Computed values

compound, symmetry, system, functional, remark, substitution energy [eV]
5H-CaAlSi, -, "substitutional Zr impurity at the Ca site (Zr_Ca) (site 3 of 3), 1 out of 15", DFT (r2SCAN), -, 0.37
Hf2Ru6B, Fm-3m, "substitutional Ga impurity at the B site (Ga_B), 1 out of 4", vdW-DF2, -, 2.72
Hf3Zr3AuSb2, P31m, "substitutional Bi impurity at the Sb site (Bi_Sb), 1 out of 6", hybrid DFT (HSE06), -, 1.00
InBi, P4/nmm, "Al substituting for In, 1 in 16", DFT-LDA, doubtful: it includes the strain energy of another functional's geometry, 0.30
Sr2Pt3AuGa4, C222, "substitutional Al impurity at the Ga site (Al_Ga) (site 1 of 3), 1 out of 12", SevenNet-l3i5 (machine-learned potential), doubtful, -0.39
Ti3TaIn2, P4/mmm, "substitutional Hf impurity at the Ta site (Hf_Ta), 1 out of 4", DFT (r2SCAN), -, 0.45
SrYGa4, I-4m2, "substitutional Sc impurity at the Sr site (Sc_Sr), 1 out of 5", DFT (PBEsol), -, -0.18
indium(III) antimonide-IV, Cmcm, "substitutional Ag impurity at the In site (Ag_In) (site 2 of 2), 1 out of 12", DFT (PBEsol), doubtful, 0.51
TaSi3C4, Amm2, "Nb substituting for Ta, 1 in 4", MS-B86bl, doubtful: it includes the strain energy of another functional's geometry, 0.05
MgCd3Se4, P-43m, "substitutional As impurity at the Se site (As_Se), 1 out of 16", DFT-LDA, doubtful: it includes the strain energy of another functional's geometry, 2.26
YPd4Al3, R-3m, "substitutional Ga impurity at the Al site (Ga_Al) (7-fold site), 1 out of 12", N12, doubtful: it includes the strain energy of another functional's geometry, 0.13
Sr2AgGa4Ge3, C222, "In substituting for Ga (site 2 of 3), 1 in 12", BEEF-vdW, doubtful: it includes the strain energy of another functional's geometry, 0.40
Ni5Al2Ge, C2/m, "Ga substituting for Ge, 1 in 4", r²SCAN+rVV10, doubtful: it includes the strain energy of another functional's geometry, -0.30
Y2Au3Zn4Al, P-4m2, "substitutional Ni impurity at the Zn site (Ni_Zn) (site 3 of 3), 1 out of 16", PET-OMat-S (machine-learned potential), -, -0.02
beta-molybdenum disilicide, P6_222, "substitutional Br impurity at the Si site (Br_Si), 1 out of 18", rev-vdW-DF2, doubtful: it includes the strain energy of another functional's geometry, 4.60
Sr5Mg4Zn, P4/mmm, "substitutional Al impurity at the Zn site (Al_Zn), 1 out of 4", DFT (PBEsol), -, 0.00
Ba2ZnBi2, Cmc2_1, "substitutional Se impurity at the Bi site (Se_Bi) (8-fold site), 1 out of 12", DFT (r2SCAN), doubtful, -1.75
Ta2Co, I4/mcm, "substitutional Cr impurity at the Co site (Cr_Co), 1 out of 8", DFT (PBEsol), -, 1.62
Y3Sc2Sb3, P63/mcm, "Lu substituting for Y, 1 in 12", r²SCAN+SOC, doubtful: it includes the strain energy of another functional's geometry, 0.30
ytterbium borate (YbBO3), R-3c, "substitutional Ga impurity at the B site (Ga_B), 1 out of 8", DFT (PBEsol), -, 2.91
SrMgCu2Si2, P-3m1, "substitutional Sn impurity at the Mg site (Sn_Mg), 1 out of 4", DFT (r2SCAN), -, 1.69
BTO (BaTiO3), Pm, "substitutional Si impurity at the O site (Si_O) (next to 1 Ti), 1 out of 18", SevenNet-l3i5 (machine-learned potential), -, 8.36
molybdenum triboride (MoB3), R-3m, "substitutional P impurity at the B site (P_B), 1 out of 24", hybrid DFT (HSE06), -, 2.04
LiNbO3-type ZnTiO3, R3c, "Cr substituting for Ti, 1 in 8", DFT (r2SCAN), -, 4.03
MgTa2O6, P42/mnm, "Pt substituting for Mg, 1 in 4", DFT-LDA, doubtful: it includes the strain energy of another functional's geometry, 7.19
W2SSe3, Pmm2, "P substituting for Se (site 1 of 3), 1 in 12", SevenNet-l3i5+D3(BJ) (machine-learned potential), -, 0.42
BaAu3Ge, C2/m, "substitutional As impurity at the Ge site (As_Ge), 1 out of 6", DFT (r2SCAN), -, 0.03
MgZn3Te4, Amm2, "substitutional Au impurity at the Zn site (Au_Zn) (site 2 of 2), 1 out of 12", rMS-RPBEl, doubtful: it includes the strain energy of another functional's geometry, 1.26
Ta2Sn3Se10, P-1, "substitutional In impurity at the Sn site (In_Sn) (site 1 of 2), 1 out of 6", r²SCAN+D3(BJ), -, -0.09
Fe4Pt4Ni5, P-1, "Co substituting for Ni (next to 4 Fe and 8 Ni), 1 in 10", WC, doubtful: it includes the strain energy of another functional's geometry, 0.07
Ca3Gd4O9, R3, "substitutional Sr impurity at the Ca site (Sr_Ca) (site 3 of 3), 1 out of 6", DFT (r2SCAN), doubtful: it includes the strain energy of another functional's geometry, 0.19
V3Ni, Pm-3n, "Mn substituting for Ni, 1 in 8", SevenNet-0 (machine-learned potential), -, -0.21